* orthorhombic PrRhSi2 (space group Cmcm): DFT (r2SCAN) E_f -1.0 eV per atom
* La3Mg2Pd3In (space group Amm2): DFT (r2SCAN) E_f -0.7 eV per atom
* (110) cubic WSi surface (space group P213), slab: large: DFT (r2SCAN) energy of fluorine adsorption with the regularized-restored SCAN (r²SCAN) functional -1.364 eV
* (110) tetragonal ordered In0.5Al0.5Bi surface (space group I-42d): DFT (r2SCAN) IP 4.4 eV